Calculated properties

Compound & System & Functional & Total energy with respect to the P63mc structure (form 1) [meV/atom] \\
\hline
wurtzite ZnSe & starting prototype: wurtzite & SevenNet-l3i5 (machine-learned potential) & 7.12 \\